At the r²SCAN level, SnCu3O4 (Fmm2) shows a net moment of 0.13 μB per atom.